Simulation summary

Hf diffusion along the Σ5(210)[001] STGB in fcc Ir
functional: GGA-PBEsol
remark: the same calculation in r2SCAN missed its lab check
segregation energy from the Ir lattice interior, most stable bulk site as reference (negative = stable segregation): -0.89 eV

S diffusion along the coincidence-site-lattice interface between Ir(111) and Al-terminated α-Al2O3(0001), 3:1 surface unit cells, twist angle 30°, in-plane strain in Al2O3 of -1.1% and -1.1%
functional: RPBE
remark: the same calculation in r2SCAN missed its lab check; an idealized interface; the cell's two interfaces act on each other across the thin layer
segregation energy from the Ir lattice interior, most stable bulk site as reference (negative = stable segregation): -1.40 eV